DFT results

[r²SCAN+rVV10] clean GaAs(001)-c(4×4)β, neutral Si atom on As's site, 1.28 nm² cell: mean Si–host bond length ⟨d⟩ at a site in the outermost atomic layer = 2.41 Å, mean length of the Si atom's bonds to the host (in the second atomic layer (a fourfold site next to two anions)) = 2.42 Å, mean length of the Si atom's bonds to the host (in the second atomic layer (a threefold site next to one anion)) = 2.39 Å, mean Si-host bond length, fourth atomic layer = 2.39 Å, average Si–host bond length for Si in the sixth atomic layer = 2.38 Å, mean length of the Si atom's bonds to the host (in the eighth atomic layer) = 2.38 Å